Calculated properties

formula & symmetry & system & theory & remark & result \\
\hline
surface decomposition of SiBrI$_3$* to SiI$_3$* + Br* on the Si termination of TaSi$_2$(10$\bar{1}$2) & - & - & harmonic transition-state theory on rev-vdW-DF2 & this method missed its lab check on barriers; further bonds break past the saddle & 200 °C forward rate constant, log10(k/s⁻¹) 11.6; 300 °C forward rate constant, log10(k/s⁻¹) 11.7; 400 °C forward rate constant, log10(k/s⁻¹) 11.8; log10(k$_{rev}$/s⁻¹) at 300 °C, per site at unit coverages -1.6; base-10 logarithm of the reactive sticking coefficient at 300 °C -0.1 \\
gas-phase electron-impact dissociative ionization AlCl(NH2) + e⁻ → Cl⁺ + Al(NH2) + 2e⁻ & - & - & PBE0-D3(BJ)//ωB97X-D3(BJ) & not checked against measurements & E$_{th}$ (thermochemical, 0 K) 16.39 eV \\
rutile TiO2 & P42/mnm & Mg on Ti's site & r²SCAN & - & nearest-neighbour Mg–O distance, charge state 0 1.92 Å; displacement of Mg from the lattice site in charge state 0 0.22 Å \\
Yb-doped layered hexagonal GaN (4.17% of cation sites, layers held flat) & - & stress-free, one quasi-random Ga46Yb2N48 cell & HSE06 on r²SCAN+rVV10 geometries & this method missed its lab check; 4f levels left out & calculated band gap (counting any defect levels) 2.7 eV \\
(101)-oriented alpha-cristobalite SiO$_2$ with 4.9 surface NH$_2$ sites per nm² & - & loss peak (mostly the scissor of NH2 bonded to Si) in the infrared difference spectrum (after less before, reacting groups only, field normal to the surface, 20 cm-1 line width) of the step N-H* + SiMe3(NMe2) → N-SiMe3* + HNMe2, 1.6 nm² cell & r²SCAN+rVV10 & such values missed their lab check in r2SCAN+rVV10; one of several forms of this termination; the product may have lower forms & vibrational frequency in the harmonic approximation 1562 cm^-1 \\
N$_2$* -> 2 N* on Si-terminated NiSi$_2$(111) & - & - & optB88-vdW//rev-vdW-DF2 & not checked against measurements & ΔE$_{rxn}$ (species adsorbed separately) 0.97 eV \\
the gas-phase reaction MoO2Br2 + SiF(OSiH3)3 → MoO(OSi(OSiH3)3)Br2F & - & second reactant: a molecular model of a fluoride; surface modeled: silica & PW6B95-D3(BJ)//ωB97X-D3(BJ) & not checked against measurements; the new group bends back onto the metal, which a surface may not allow & H(products) − H(reactants) at 298 K -10.2 kJ/mol \\
reduced-density amorphous InGaZnO$_4$ (ρ = 4.75 g cm⁻³) & - & Ga atom (bonded to 4 O; 3.03 Å from the defect) at interstitial H (charge -1; as H on metal; nearest metals Ga at 1.6 Å, In at 2.3 Å, Zn at 2.7 Å, Ga at 3.0 Å and Ga at 3.0 Å) & r²SCAN & such values missed their lab check; a learned potential made the glass; usually not the lowest form at this charge; includes a lasting rearrangement of the glass & NQCC C_Q for Ga-71 -5.8 MHz; EFG asymmetry parameter η 0.81 \\
polar orthorhombic (Pca21) Hf0.5Zr0.5O2 with Al on 3.12% of the cation sites and Ta on 3.12% of the cation sites & - & stress-free, one quasi-random Hf15Zr15AlTaO64 cell & r²SCAN & not checked against measurements & calculated band gap (counting any defect levels) 4.1 eV \\
gaseous MoO2ClBr⁻ & - & doublet, anion of: bromochlorodioxomolybdenum & ωB97X-D3(BJ) & - & net Hirshfeld charge on the Mo atom 0.62 e; Hirshfeld charge on each O atom -0.45 e; net Hirshfeld charge on the Cl atom -0.36 e; net Hirshfeld charge on the Br atom -0.36 e; Hirshfeld spin population on the Mo atom 0.79; Hirshfeld spin population ρ$_{spin}$ of each O 0.03 \\
atomic N adsorbed on Si-terminated RhSi(011) (MnP structure type, axes b < a < c) & - & 1.58 nm² cell & r²SCAN+rVV10//rev-vdW-DF2 & not checked against measurements; the surface itself rearranges; at best metastable in rev-vdW-DF2; may be too high, as it was run without spin; may be far too high, as forms that rebuild the surface were set aside & mean reaction energy per adsorbate for forming the adlayer from N$_2$(g), at 12.6 nm⁻² 0.55 eV \\
RuAl & Pm$\bar{3}$m & free-standing 2.95 nm thick (110) film, 14 atomic layers, with 7.9 H atoms/nm² adsorbed in an ordered layer on the top face, 300 K, current along [1-10] & PBEsol on rescaled r²SCAN geometries & not checked against measurements; a slightly lower magnetic state may exist & G$_{ball}$/W 32.4 G₀/nm; Sharvin conductance per unit cross section G$_{Sh}$/A 0.851 ×10¹⁵ S/m²; specific ballistic conductance (G/A) divided by its bulk value 0.621; σ/σ$_{bulk}$ in the constant relaxation time approximation with τ = τ$_{bulk}$ 0.526 \\